Simulation summary

When a Cu(Zn) center in MgZnGeO4 in Imma (site fraction 1/4) is calculated with r2SCAN meta-GGA, the substitution energy is 2.11 eV.